First-principles data

[PET-MAD-S 1.6 (machine-learned potential)] NiAs-type TiSe (space group P63/mmc), -1% biaxial strain in the (11-20) plane (remark: without LO-TO splitting): highest zone-center phonon = 285 cm⁻¹
[PBEsol] Sc6CuAuIn4 (space group I4/mmm), -1.5% biaxial strain in the (001) plane: density of states within about 0.4 eV of the Fermi level = 0.853 states/eV per atom, energy relative to the unstrained cell = 2.167 meV/atom, mean in-plane stress, positive in tension = -1.159 GPa
[PBEsol] MoSi2-type FeAl2: bulk modulus = 157 GPa
[rVV10] monoclinic ordered TiS1.5Se0.5 (space group C2/m): formation energy = -1.36 eV per atom
[HISS] monoclinic BaAs2P (space group C2/m): theoretical smallest direct gap = 1.691 eV, hole mass (harmonic mean over directions) = 0.524 m_e
[HSE06] cubic VRhGe (space group F-43m): theoretical band gap = 1.36 eV
[HSE06] Sr4BiMoH4 (space group Cmmm): magnetic moment = 0.50 μB per atom
[r²SCAN] orthorhombic ordered Sc0.25Ga0.5Al0.25N (space group Cmmm), +2% isotropic strain within the (010) plane: longest distance from Ga to its first shell of neighbours = 2.179 Å, strain normal to the (010) plane = -1.641 %
[HSE06] YCuIn5 (space group P4/mmm): theoretical band gap = 0.00 eV
[optB88-vdW] Li2ZnGeS2Se2 (space group C2): formation energy = -0.93 eV per atom
[vdW-DF3-opt1] trigonal ordered In0.25Ga0.75Te0.5S0.5 (space group P3m1), pressure: 6 GPa: volume = 23.3 Å³ per atom
[PBEsol] chalcopyrite MgSiAs2 (space group I-42d), -3% biaxial strain in the (110) plane: volume = 22.7 Å³ per atom
[r²SCAN] triclinic Ga6N2SbAs3 (space group P1): longitudinal speed of sound in a polycrystal = 5.239 km/s, transverse speed of sound in a polycrystal = 3.044 km/s, elastic Debye temperature = 375.9 K
[PET-OMat-S (machine-learned potential)] monoclinic CsBeBrCl2 (space group Cc), -1.2% [100] uniaxial strain: energy relative to the unstrained cell = 0.199 meV/atom, uniaxial stress, positive in tension = -0.163 GPa
[HSE06] YTiRu2 (space group P4/mmm): formation energy = -0.65 eV per atom
[r²SCAN] TiMoGe2Si2 (space group Amm2) (remark: without LO-TO splitting): highest zone-center phonon = 338 cm⁻¹